Simulation summary

When the Ba3Si6O12N2 (01-15) surface (R-3, #148) is calculated with r²SCAN, the surface formation energy is 0.97 J/m^2.
We ran r²SCAN on IrZn2 (I4/mmm, #139) and found that its crystal density is 13.15 g cm⁻³, its formation energy ΔE_cp relative to the most competing phases is 68 meV atom⁻¹, its cohesive energy per atom is 3.58 eV/atom and its total DOS at the Fermi energy is 0.23 per eV per atom.
We ran r²SCAN on beta-brass (CuZn) (Pm-3m) and found that its formation energy per atom is -0.11 eV/atom. In the lab, it shows a formation enthalpy of -23 kJ/mol.
When SrRhGa4 (Pmma, #51) is calculated with r²SCAN, the crystal density is 6.71 g cm⁻³, the formation energy ΔE_cp relative to the most competing phases is 41 meV atom⁻¹, the cohesive energy per atom is 3.66 eV/atom and the total DOS at the Fermi energy is 0.27 per eV per atom.
We ran r2SCAN+U on CuMg4O5 (Pnnm) and found that its calculated bandgap energy is 1.96 eV.
When Sb9Te4 (R-3m, #166) is calculated with optB88-vdW, the crystal density is 6.32 g cm⁻³, the formation energy ΔE_cp relative to the most competing phases is 37 meV atom⁻¹ and the total DOS at the Fermi energy is 0.41 per eV per atom.
When Ba2CaSnTe4 (Pmc21, #26) is calculated with HSE, the volume per atom is 38.4 Å³ per atom.
We ran r2SCAN+rVV10 on ZrSi3S8 (P21/c, #14) and found that its calculated bandgap energy is 1.13 eV.
When Na2Ta5N8 (P2/c, #13) is calculated with r²SCAN, the crystal density is 10.05 g cm⁻³, the formation energy ΔE_cp relative to the most competing phases is 60 meV atom⁻¹, the cohesive energy per atom is 6.50 eV/atom and the total DOS at the Fermi energy is 0.20 per eV per atom.
When WFeSi (F-43m) is calculated with r²SCAN, the calculated E_g (direct) is 0.95 eV.
When the Cu_{i} defect in Gd4Cr4SiO20 (I41/amd, #141) is calculated with r²SCAN (remark: may include the filling of a band), the binding energy for single-Cu insertion is -0.02 eV.
We ran r²SCAN on the CoRh3 (0001) surface (P63/mmc, #194) and found that its surface formation energy is 2.13 J/m^2.
When Er2MgNi2 (R-3, #148) is calculated with r²SCAN, the bulk modulus is 72 GPa.
We ran r²SCAN on the Zn2SeS (102) surface (I-42d, #122) and found that its valence band maximum below the vacuum level is 6.12 eV.
We ran r2SCAN+rVV10 on Cd2SnGeN4 (Pmn21, #31) and found that its volume per atom is 14.2 Å³ per atom.
We ran r²SCAN on SnGe2Si (Pc, #7) and found that its calculated bandgap energy is 0.56 eV.
When the MnPd4In (211) surface (P2/m, #10) is calculated with RPBE (remark: on (211), C next to Pd, O to Mn and Pd), the activation barrier E_a for dissociating gaseous CO2 on the surface, calculated with the RPBE functional is 1.06 eV and the DFT-RPBE transition state energy for dissociative chemisorption of CO2 is 1.06 eV.
We ran r2SCAN+U+rVV10 on CrVO5 (P21/m, #11) and found that its shear modulus G is 61 GPa and its E is 149 GPa.
When Sc3AsTe (P4/nmm, #129) is calculated with r²SCAN, the bulk modulus is 65 GPa.
We ran r²SCAN on Co3NiIr4As24 (R-3, #148) and found that its total magnetic moment per atom is 0.00 Bohr magnetons per atom.
When K3Na3(BO3)2 (R-3c, #167) is calculated with r2SCAN0, the total magnetic moment per atom is 0.00 Bohr magnetons per atom.
When Na4B3C21 (Amm2, #38) is calculated with r2SCAN, from the Fermi surface, the ⟨ħω_p⟩ is 2.91 eV.
When La6IrO12 (R-3, #148) is calculated with HSE, the calculated bandgap energy is 2.27 eV.
When ScPdSn (F-43m, #216) is calculated with LDA, the formation energy per atom is -0.88 eV/atom.